| crystal | system | method | Si-Br Wiberg bond order (bond to the leaving group) | intrinsic atomic orbital charge on the central Si [e] | intrinsic atomic orbital charge on the leaving Br [e] |
|---|---|---|---|---|---|
| second transition state in the aqueous cleavage of the Si-Br bond of Si(SiH3)3-Br (a cluster model of silicon after a halogen's etch) by acid hydrolysis with H3O⁺ | 6 further explicit waters, etchant at 1 mol/L, associative path; at this point: Si-Br breaks and H transfer | ωB97M-V/SMD//B3LYP-D4 | 0.22 | 0.36 | -0.71 |